With HSE06, we obtain for an adatom of H on free-standing monolayer GaSe a most stable charge with Fermi level in mid gap of 1 e, a highest stable charge of 1 e and a lowest stable charge of -1 e. Calculations on Sb on Se's site in free-standing monolayer 2H-WSe2 with rev-vdW-DF2 yield a most stable charge with Fermi level in mid gap of -1 e. With r2SCAN+rVV10, we obtain for C_i (intralayer) in free-standing monolayer 2H-MoTe2 a most stable charge with Fermi level in mid gap of 0.00 e. With dielectric-dependent range-separated hybrid r2SCAN, we obtain for Ga-site Zn in free-standing GaS single layer a most stable charge with Fermi level in mid gap of -1 e, a highest stable charge of 1 e and a lowest stable charge of -1 e. Calculations on W_Te in free-standing monolayer 2H-WTe2 with HSE06 yield a most stable charge with Fermi level in mid gap of 0.00 e, a highest stable charge of 1 e and a lowest stable charge of -1 e. With r2SCAN+rVV10, we obtain for S-site Sb in free-standing 1T-SnS2 single layer (remark: a further charge may be stable) a most stable charge with Fermi level in mid gap of 0.00 e. With rev-vdW-DF2, we obtain for N adatom on free-standing monolayer phosphorene a most stable charge with Fermi level in mid gap of 0.00 e. With r2SCAN+rVV10, we obtain for Hf-site Se in free-standing 1T-HfSe2 single layer a most stable charge with Fermi level in mid gap of 0.00 e. Calculations on C on Se's site in free-standing monolayer 1T-PtSe2 with dielectric-dependent range-separated hybrid r2SCAN yield a most stable charge with Fermi level in mid gap of 0.00 e, a highest stable charge of 1 e and a lowest stable charge of -1 e. Calculations on an adatom of H on the S face on free-standing monolayer WSSe (Janus 2H) with HSE06 yield a most stable charge with Fermi level in mid gap of 1 e, a highest stable charge of 1 e and a lowest stable charge of -1 e. With r2SCAN+rVV10, we obtain for isolated Pt adatom on an unsupported InSe monolayer a most stable charge with Fermi level in mid gap of 0.00 e. Calculations on Ag on Pd's site beside a vacancy of Se in free-standing monolayer PdSe2 (pentagonal) with r2SCAN+rVV10 yield a most stable charge with Fermi level in mid gap of 0.00 e. With r2SCAN+rVV10, we obtain for interstitial Si inside the layer in free-standing monolayer 2H-MoSe2 a most stable charge with Fermi level in mid gap of 0.00 e. Calculations on Cr_Mo in free-standing monolayer 2H-MoS2 with dielectric-dependent range-separated hybrid r2SCAN yield a most stable charge with Fermi level in mid gap of 0.00 e, a highest stable charge of 1 e and a lowest stable charge of -1 e. Calculations on a vacancy of Hf in free-standing monolayer 1T-HfS2 with HSE06 yield a most stable charge with Fermi level in mid gap of 0.00 e, a highest stable charge of 2 e and a lowest stable charge of -2 e. With rev-vdW-DF2, we obtain for Sn_Se in free-standing puckered monolayer SnSe a most stable charge with Fermi level in mid gap of 0.00 e.